Calculated properties

Task: estimate the r2SCAN+rVV10 result for rhombohedral Zn$_5$Se$_4$S (R3m).
Answer: density ρ 5.13 g/cc, energy relative to the most stable decomposition products 8 meV atom⁻¹ and cohesive energy 3.07 eV/atom

Task: estimate the r2SCAN+rVV10 result for trigonal AlGeO$_3$ (P$\bar{3}$1m).
Answer: density ρ 4.23 g/cc, energy relative to the most stable decomposition products 37 meV atom⁻¹ and cohesive energy 5.76 eV/atom

Task: estimate the r2SCAN+rVV10 result for orthorhombic YAu (Cmcm).
Answer: density ρ 10.12 g/cc, energy relative to the most stable decomposition products -88 meV atom⁻¹, cohesive energy 5.02 eV/atom and density of states at the Fermi level 0.71 per eV per atom

Task: estimate the r2SCAN meta-GGA result for cubic CrIr$_7$ (Fm$\bar{3}$m).
Answer: density ρ 20.64 g/cc, energy relative to the most stable decomposition products 6 meV atom⁻¹, cohesive energy 6.80 eV/atom and density of states at the Fermi level 0.68 per eV per atom